Computed values

rhombohedral Zn₂Be₃SeTe₄ (R3m, rhombohedral), -2.25% uniaxial strain along [11-20], other dimensions held by r2SCANh => theoretical minimum direct band gap 2.199 eV
monoclinic GaLaSe₂ (P2₁, monoclinic) by TASK => CBM effective mass 0.39 m_0
triclinic AlGaIn₂Sb₃As (P1, triclinic) by hybrid DFT (HSE06) => theoretical minimum direct band gap 0.807 eV
rhombohedral Zn₄NaAs₃ (R3̄m, rhombohedral) by DFT (LDA) => near-Fermi-level density of states (DOS, window half-width ≈ 0.2 eV) 0.065 states/eV per atom
L12 FeNi₃, -1% uniaxial strain along [110] by DFT (LDA) => near-Fermi-level density of states (DOS, window half-width ≈ 0.2 eV) 0.845 states/eV per atom, average electron speed at the Fermi level 2.600 10⁵ m/s, spin polarisation near the Fermi level -62.56 %, largest on-site spin moment 2.708 μB, E(ε) − E(0) 1.086 meV/atom, applied uniaxial stress (σ > 0 for tension) -3.345 GPa; vs measured: unstrained FeNi3 (Cu3Au type, Pm-3m): ordered moment = 2.99 μB (for Fe, ordered state)
orthorhombic Ti₂Si₃ (Fdd2, orthorhombic) by DFT-PBEsol => near-Fermi-level density of states (DOS, window half-width ≈ 0.2 eV) 0.588 states/eV per atom, G_VRH 66.47 GPa, VRH Young's modulus 173.6 GPa, Poisson's ratio (Voigt–Reuss–Hill average) 0.306, polycrystalline longitudinal sound velocity 7.436 km s⁻¹, transverse acoustic velocity vT in polycrystalline form 3.930 km s⁻¹
tetragonal Mo₄CoNb₃ (P4/mmm, tetragonal) by MACE-MPA-0 (machine-learned potential) (remark: without LO-TO splitting) => highest optical phonon frequency at Γ 242 1/cm
monoclinic HgLiCl₃ (C2/m, monoclinic) by optB88-vdW => CBM effective mass 0.47 m_0
rhombohedral Al₅Ga₂P₄Sb₃ (R3m, rhombohedral), +4.5% biaxial strain in the (11-20) plane by DFT-PBEsol (remark: without LO-TO splitting) => highest optical phonon frequency at Γ 395 1/cm
cubic NdCd₃ (Fm3̄m, cubic) by PBEsol+U (remark: not the ground state; doubtful: the run may have ended in a false, metastable or unconverged electronic or spin state) => net magnetization 1.0 μB per atom
hexagonal Al₂SrAs₂ (P6₃/mmc, hexagonal) by PET-OMAD-S (machine-learned potential) (remark: without LO-TO splitting) => highest optical phonon frequency at Γ 405 1/cm
orthorhombic InRbCsBr₅ (Pmmm, orthorhombic) by optB88-vdW => volume per atom 40 Å³/atom